Calculated properties

According to SevenNet-0 (machine-learned potential), potassium lithium selenide (KLiSe) (P-6m2) has a formation energy of -1.18 eV/atom. At the LDA level, MgAl2Se2S2 (P2) shows a formation energy of -1.11 eV/atom. At the LAK level, ordered KLiSe0.5S0.5 (Imma) (remark: doubtful: it includes the strain energy of another functional's geometry) shows a formation energy of -1.42 eV/atom. At the LDA level, SiSe2F5 (C2/m) (remark: doubtful: it includes the strain energy of another functional's geometry) shows a formation energy of -2.31 eV/atom. According to HSE06, In2Ga5As6Sb (R3m) has a formation energy of -0.37 eV/atom. According to SCAN+rVV10, FeAuNi intermetallic (I4mm) has a formation energy of -0.02 eV/atom. At the TM level, La3Y3Zn3AlGa2 (Imm2) (remark: doubtful: it includes the strain energy of another functional's geometry) shows a formation energy of -0.42 eV/atom. At the HSE06 level, ordered Ba0.5Sr0.5CaSi0.75Ge0.25 (I4mm) shows a formation energy of -0.49 eV/atom. At the r2SCAN level, HfTi2Te3H6 (Cm) shows a formation energy of -0.46 eV/atom. At the HSE06 level, copper gallium selenide (CuGaSe2) (R-3m) shows a formation energy of -0.38 eV/atom. Experiment gives CuGaSe2 (I-42d) a formation enthalpy of -316.6 kJ/mol. According to RPA@PBEsol, NbNi2 intermetallic (Immm) (remark: doubtful: it includes the strain energy of another functional's geometry) has a formation energy of -0.22 eV/atom. According to PET-OMat-S (machine-learned potential), cobalt nickel telluride (CoNiTe4) (P21/c) has a formation energy of -0.18 eV/atom.